Calculated properties

crystal	symmetry	functional	DMFT resistivity at 600 K [μΩ-cm]
Y11Fe12C18	Pmm2	r2SCAN+DMFT at 600 K with a fixed double counting, paramagnetic, with an assumed rate for phonons	227
Sr3Ni2O6	I4/mmm	r2SCAN+DMFT at 600 K, paramagnetic, with an assumed rate for phonons	442